DFT results

Compound  System  Functional  Remark  Isotropic hyperfine coupling A_iso of the ⁷³Ge nucleus [MHz]  ⁷³Ge dipolar hyperfine constant T (A∥ = a_iso + 2T) [MHz]
germanium-I  sulfur on a lattice site adjacent to boron on a lattice site (SGe–BGe), at the measured lattice, charge 0, spin 1/2, about Cs symmetry, nucleus: Ge with 4 Ge at 2.45 Å, 6.12 Å from the atom with the most spin, mean of 2 alike  DD-PBE0 on HSE06 geometries  the isotropic part lacks core polarization  -12.5  -1.04